At the DFT-PBEsol level, Al6P5As (space group P3m1) shows a lowest Γ-point phonon frequency excluding acoustic modes (imaginary reported as negative) of 54.28 cm⁻¹ and an average high-frequency dielectric constant of 8.516.
According to DFT (LDA), BST50 (BaSrTi2O6) (space group Pm) has a computed E_gap of 2.08 eV. In experiments on Ba0.5Sr0.5TiO3 (alloy, Pm-3m), the optical gap is 3.2 eV (film, spin-coated at 8000 rpm on Si, annealed at 850 C, Tauc plot from reflectance).